| Compound | Space group | System | Functional | Sr binding energy (one added atom) [eV] | Lattice volume expansion due to a single strontium interstitial [Å3] | Change in total cell magnetisation on addition of one strontium atom [Bohr magnetons] |
|---|---|---|---|---|---|---|
| Co3OsSb12 | R-3 | Sr_{i} | r2SCAN | 2.38 | 10.4 | 0.95 |